{"compound": "Ti at the (11-23)[1-100] symmetric tilt grain boundary of hcp Ru", "system": "one solute per 0.83 nm² of GB, occupying the most loosely packed Ru site", "method": "DFT-r2SCAN", "remark": "this method missed its lab check", "E_seg relative to a substitutional site in bulk Ru (negative if bound) [eV]": -0.82}